DFT results

compound  method  remark  log10 of the reverse reaction rate per site in s⁻¹ at unit coverages and 300 °C
breakup of surface-bound SiH₂I₂ into surface-bound SiHI₂ and H fragments on (021)-oriented, Si-terminated C49 TiSi₂ (crystal axes chosen so that a < c < b)  harmonic transition-state theory on optB88-vdW//rev-vdW-DF2  the same calculation in rev-vdW-DF2 missed its lab check on barriers; the surface itself rearranges; it probably has a faster way to split; the saddle is mainly another motion than the bond's breaking; further bonds break past the saddle  1.1